compound; system; method; remark; result
CF2 adsorbed on Ge(100)-(2×1), with one SH and one H on each dimer, and every SH on the same side of the row; coverage 0.78 per nm², reacted: CHF2 (with H from the surface, on Ge); RPBE-D3//r2SCAN+rVV10; "not checked against measurements; other products may be lower"; adsorption energy of the reacted state relative to the gas-phase molecule (negative if exothermic) -2.47 eV
InF3 (01-12) surface; top In atom (originally bonded to 6 F) carrying 3 OiPr (the surface has 3 F fewer), 1.17 nm² cell; r2SCAN+rVV10; a state may be metastable; "Bader charge of the In atom 2.12 e; total Bader charge on the ligands -1.79 e; outward displacement of the In atom 0.31 Å; shortest bond length between the In atom and the surface 2.09 Å; number of surface bonds retained by the In atom 3"